First-principles data

Compound	Space group	System	observed	Method	Remark	Surface energy [J/m2]
NbCr	Pm-3m, #221	(110)-oriented surface, slab thickness = 4.3 Å	-	PBEsol+SOC	doubtful: it includes the strain energy of another functional's geometry	2.8
Pd3Ag2Sn	Cmmm, #65	(010)-oriented surface, slab thickness = 12.3 Å	-	r2SCAN meta-GGA	-	1.2
Ca5MnP4	Cm	(010) surface, 6.1 Å film	-	r2SCAN+rVV10	not the ground state; doubtful: it includes the strain energy of another functional's geometry	1.3
ZrRhAs	F-43m, #216	(110)-oriented surface, slab thickness = 4.3 Å	-	DFT (PBEsol)	-	1.8
CoCuSnBi	P3m1, #156	(11-20)-oriented surface, slab thickness = 4.1 Å	-	DFT-LDA	doubtful: it includes the strain energy of another functional's geometry	1.2
V4GaGeC2	P-6m2, #187	(11-20)-oriented surface, slab thickness = 7.3 Å	-	PET-MAD-S 1.6 (machine-learned potential)	-	2.6
Ti2In5	P4/mbm, #127	(100)-oriented surface, slab thickness = 5.0 Å	-	DFT-LDA	doubtful: it includes the strain energy of another functional's geometry	1.4
β-W	-	(110)-oriented surface, slab thickness = 15.1 Å	W (Im-3m): mean surface energy = 2.8 J/m² (crystal-vapor)	EAM (force field)	-	2.0
TaNi2Al	Fm-3m, #225	(110)-oriented surface, slab thickness = 12.6 Å	-	HSE06 hybrid DFT	doubtful: it includes the strain energy of another functional's geometry	2.2
GdFe2B2	I4/mmm, #139	(101)-oriented surface, slab thickness = 13.4 Å	-	HSEsol	doubtful: it includes the strain energy of another functional's geometry	1.6
Cs2In2As2O	C2/m, #12	(110)-oriented surface, slab thickness = 12.1 Å	-	MS-PBEl	doubtful: it includes the strain energy of another functional's geometry	0.3
Co3PdNi2	P-6m2, #187	(11-20)-oriented surface, slab thickness = 6.3 Å	-	vdW-DF2	doubtful: it includes the strain energy of another functional's geometry	1.4
Co8Si	I4/mmm, #139	(110)-oriented surface, slab thickness = 15.6 Å	-	SevenNet-0 (machine-learned potential)	-	2.2
Ag2SbTe2Se	Cmc21	(110) surface, 12.4 Å film	-	HSE06 hybrid DFT	doubtful: it includes the strain energy of another functional's geometry	0.1
Y2Zr2O7	C2/m, #12	(010)-oriented surface, slab thickness = 4.7 Å	-	PET-OMAD-S+D3(BJ) (machine-learned potential)	-	1.5
PtIn5	I4/mcm	(110) surface, 10.5 Å film	-	r2SCAN meta-GGA	-	0.6